Computed values

## Ag3Sn in #59, D0a structure, axes b < c < a, in shear on (001) along [010], other stresses relaxed
r2SCAN results
length of the most stretched Ag–Sn bond at 12.2% shear strain: 3.307 angstrom
length of the most stretched Ag–Sn bond at 13.1% shear strain: 3.345 angstrom
length of the most stretched Ag–Sn bond at 14% shear strain: 3.393 angstrom